First-principles data

N(CH3)2 transfer from Al(N(CH3)2)3Cl* to the Al-terminated NiAl(100) surface to give Al(N(CH3)2)2Cl* and N(CH3)2* by rev-vdW-DF2 → Al-N bond length in the transition state (breaking bond) 3.02 Å, magnitude of the TS imaginary frequency with the slab atoms held fixed 126 cm⁻¹, net adsorbate charge at the transition state from Bader analysis -1.84 e, ZPE difference between transition state and initial state -0.07 eV
reaction Al(N(CH3)2)2(iPr-amd)* → Al(N(CH3)2)(iPr-amd)* + N(CH3)2* on Al-terminated Ni2Al3(10-11), iPr-amd: N,N'-diisopropylacetamidinate by rev-vdW-DF2 → Al-N bond length in the transition state (breaking bond) 3.06 Å, magnitude of the TS imaginary frequency with the slab atoms held fixed 112 cm⁻¹, net adsorbate charge at the transition state from Bader analysis -1.16 e, ZPE difference between transition state and initial state -0.05 eV